First-principles data

## FeRu3 (space group C2/m)
r²SCAN results
remark: not the ground state
net magnetic moment: 0.6 μB per atom

## alpha-Li3BN2
GGA-PBEsol results
theoretical band gap: 3.4 eV